DFT results

Compound  Space group  System  Theory  Remark  Result
W₃Mo  P2/m  +4.5% shear, axes [001] and [010]  GGA-PBEsol  doubtful: the differences between the cells may be largely numerical noise or rounding  density of states within about 0.2 eV of the Fermi level 0.477 states/eV per atom; mean Fermi velocity 7.439 10⁵ m/s
SrCu₂Sb₂  P4/nmm  -  r²SCAN  -  density of states within about 0.2 eV of the Fermi level 0.293 states/eV per atom
VWC  P3m1  at the lattice parameters of TaWC  GGA-PBEsol  -  density of states within about 0.2 eV of the Fermi level 0.517 states/eV per atom; mean Fermi velocity 4.272 10⁵ m/s
TaTiAl₂  I4/mmm  -  GGA-PBE  -  density of states within about 0.2 eV of the Fermi level 0.636 states/eV per atom; mean Fermi velocity 3.863 10⁵ m/s